Calculated properties

Compound & Symmetry & System & experimental value & Functional & Calculated electronic band gap [eV] \\
\hline
CaTi$_{2}$Se$_{4}$ & C2/m, no. 12 & - & - & DFT (r2SCAN) & 0.00 \\
Y$_{2}$CrO$_{6}$ & Ccce, no. 68 & - & - & hybrid DFT (HSE06) & 2.75 \\
BeAl$_{2}$S$_{4}$ & Fd$\bar{3}$m, no. 227 & - & - & HSEsol & 3.07 \\
VNiGa & F$\bar{4}$3m, no. 216 & - & - & hybrid DFT (HSE06) & 0.52 \\
MgS & P$\bar{6}$m2, no. 187 & - & - & hybrid DFT (HSE06) & 3.52 \\
BaGeN2 & I-42d & - & - & DFT (r2SCAN) & 2.94 \\
CsAg2PS4 & I-42m & - & - & hybrid DFT (HSE06) & 2.32 \\
Sr$_{2}$GdRuO$_{6}$ & I4/m, no. 87 & - & - & DFT (r2SCAN) & 1.04 \\
MgCrO$_{4}$ & F$\bar{4}$3m, no. 216 & ISPIN = 1 & - & DFT-PBE & 2.79 \\
Cs2Te & Fm-3m & - & Cs2Te (Pnma): band gap = 3.3 eV & hybrid DFT (HSE06) & 2.63 \\
Na$_{2}$WTcO$_{6}$ & C2/m, no. 12 & - & - & hybrid DFT (HSE06) & 1.08 \\
K4MnN3 & C2/m & - & - & DFT (r2SCAN) & 0.00 \\